DFT results

DFT (r2SCAN) run on WB₂ in R3̄m, No. 166 finished: nearest neighbours (B–B) = 1.74 Å, nearest neighbours (W–B) = 2.21 Å
r²SCAN+rVV10 run on Rb3CePr2Se6 in C2/m finished: nearest neighbours (Ce–Se) = 3.00 Å, nearest neighbours (Pr–Se) = 3.00 Å, nearest neighbours (Rb–Se) = 3.44 Å
DFT (r2SCAN) run on Pm₂Be₂GeO₇ in P4̄2₁m, No. 113 finished: nearest neighbours (Be–O) = 1.56 Å, nearest neighbours (Ge–O) = 1.75 Å, nearest neighbours (Pm–O) = 2.34 Å
r²SCAN+rVV10 run on Sr₂CaBi₂ in P3̄m1, No. 164 finished: nearest neighbours (Sr–Bi) = 3.30 Å, nearest neighbours (Ca–Bi) = 3.52 Å
DFT (r2SCAN) run on RbDyW₂O₈ in P3̄m1, No. 164 finished: nearest neighbours (W–O) = 1.74 Å, nearest neighbours (Dy–O) = 2.24 Å, nearest neighbours (Rb–O) = 3.03 Å
DFT (r2SCAN) run on Sc₄Sn₃ in I4̄3d, No. 220 finished: nearest neighbours (Sc–Sn) = 2.94 Å
DFT (r2SCAN) run on Nb2Pd9In in P4/mmm finished: nearest neighbours (Nb–Pd) = 2.71 Å, nearest neighbours (Pd–Pd) = 2.76 Å, nearest neighbours (Pd–In) = 2.79 Å
r²SCAN+U+rVV10 run on RbKMn2Br6 in C2/c finished: nearest neighbours (Mn–Br) = 2.46 Å, nearest neighbours (K–Br) = 3.14 Å, nearest neighbours (Rb–Br) = 3.45 Å
DFT (r2SCAN) run on Y₂Ni₄GaGe₃ in P4̄m2, No. 115 finished: nearest neighbours (Ni–Ge) = 2.32 Å, nearest neighbours (Ni–Ga) = 2.38 Å, nearest neighbours (Y–Ni) = 3.08 Å
DFT (r2SCAN) run on Ca₂Zn₃In in Fmmm, No. 69 finished: nearest neighbours (Zn–Zn) = 2.58 Å, nearest neighbours (Zn–In) = 2.73 Å, nearest neighbours (Ca–Zn) = 3.16 Å, nearest neighbours (Ca–In) = 3.24 Å
DFT (r2SCAN) run on Ta5Mo4Rh in P4/mmm finished: nearest neighbours (Ta–Mo) = 2.74 Å, nearest neighbours (Ta–Rh) = 2.78 Å
DFT (r2SCAN) run on Zr₄NiAg in P4/mcc, No. 124 finished: nearest neighbours (Ag–Ag) = 2.67 Å, nearest neighbours (Ni–Ni) = 2.67 Å, nearest neighbours (Zr–Ni) = 2.74 Å